Computed values

(0001)-oriented α-quartz GeO2 surface, film thickness 11.6 Å by HSEsol → calculated minimum direct band gap 5.326 eV [experiment: bulk GeO2 (hexagonal, quartz type, P3121): band gap 6.6 eV]
Ba2LaTaO6 (space group C2/m), (010) surface, 6.0 Å film by DFT (r2SCAN) → calculated minimum direct band gap 2.806 eV
zinc-blende CSi by PBEsol+D3 → calculated minimum direct band gap 4.437 eV [experiment: smallest direct gap 6.0 eV (cubic, 300 K)]
Sb2Se2Te (space group R-3m), sheet, 2 layers by hybrid DFT (HSE06) → calculated minimum direct band gap 0.745 eV
wurtzite CdSe (space group P63mc), (10-10) surface, 3.8 Å film by HSE06@PBE → calculated minimum direct band gap 2.472 eV [experiment: bulk CdSe (P63mc): band gap 1.7 eV (bulk)]
(010)-oriented Al2GaInSb4 surface (space group Cm), film thickness 6.6 Å by DFT (r2SCAN) → calculated minimum direct band gap 0.545 eV
HfO4Sn (space group P2/c) by DFT-PBE → calculated minimum direct band gap 3.261 eV
PbSe, (110) film, approximately 9 Å thick, with Sn on the outermost Pb sites by DFT-PBE → calculated minimum direct band gap 0.973 eV